DFT results

| compound | space group | system | measured | method | remark | result |
|---|---|---|---|---|---|---|
| BaMgW₂O₈ | I4̄m2, #119 | - | - | r²SCAN+rVV10 | - | volume 16.0 Å³ per atom |
| MgAgZn | I4mm | - | - | HSE | doubtful: it includes the strain energy of another functional's geometry | energy of formation -0.14 eV per atom |
| PtLiZn | I4mm | - | - | GGA-PBEsol | - | lowest optical phonon at the zone centre (negative if imaginary) 163.0 cm⁻¹ |
| Zr₂HfTi₃O₂ | Imm2, #44 | - | - | GGA-PBEsol | - | longitudinal speed of sound in a polycrystal 5.992 km/s; transverse speed of sound in a polycrystal 3.423 km/s; elastic Debye temperature 458.7 K |
| SrTiSb | I4/mmm, #139 | -0.5% biaxial strain in the (110) plane | - | HSE | - | density of states within about 0.2 eV of the Fermi level 0.616 states/eV per atom; energy relative to the unstrained cell 0.463 meV/atom; mean in-plane stress, positive in tension -0.559 GPa |
| BiSbSTeSe | Cm, #8 | +2% biaxial strain in the (100) plane, other dimensions held | - | r²SCAN+D3(BJ) | - | lowest optical phonon at the zone centre (negative if imaginary) -46.07 cm⁻¹ |
| Pb₂CaSbBr₂Cl | P4/mmm, #123 | - | - | rev-vdW-DF2 | - | bulk modulus 31 GPa |
| RuPt₅ | C2/m, #12 | - | - | PET-MAD-S 1.6 (machine-learned potential) | without LO-TO splitting | top optical phonon 198 cm⁻¹ |
| ScAuSe2 | R3m | - | - | r²SCAN | - | energy of formation -1.12 eV per atom |
| CsCaBr₂Cl | Cmmm, #65 | - | - | r²SCAN | - | density 3.478 g/cm³; mean distance to the nearest neighbour 2.983 Å; lattice constant a 10.71 Å; lattice constant b 11.40 Å; lattice constant c 5.763 Å; mean distance from Cl to its 2 nearest neighbours 2.702 Å |
| IrRhCuSi | F4̄3m, #216 | - | - | r²SCAN+SOC | - | density of states within about 0.2 eV of the Fermi level 0.337 states/eV per atom; mean Fermi velocity 6.265 10⁵ m/s |
| In₅AlP₄Sb₂ | P3m1, #156 | - | - | GGA-PBEsol | - | lowest optical phonon at the zone centre (negative if imaginary) 24.18 cm⁻¹ |
| zincblende ZnS | - | +3% shear strain between [110] and [001] | ZnS (cubic, F-43m): thermal conductivity = 27 W/(m K) (single crystal, undoped) | r²SCAN | - | mean lattice thermal conductivity at 300 K 32.45 W/(m K); mean lattice thermal conductivity at 300 K with a single isotope of each element 36.31 W/(m K) |
| TaNb₂Mo₃ | P4/mmm, #123 | on the lattice of TaW2Mo3 | - | r²SCAN | - | mean distance to the nearest neighbour 2.751 Å; mean distance from the Nb site to its 8 nearest neighbours 2.751 Å |
| Bi₂Se₃ | P3̄m1, #164 | - | Bi2Se3 (R-3m): formation enthalpy = -140.2 kJ/mol (298 K) | optB88-vdW | - | energy of formation -0.43 eV per atom |
| RhNiSi4 | R-3m | - | - | GGA-PBEsol | - | bulk modulus 169 GPa |